PET-OMat-S (machine-learned potential) gives low quartz (silica) an energy relative to the rutile structure of -185.7 meV/atom.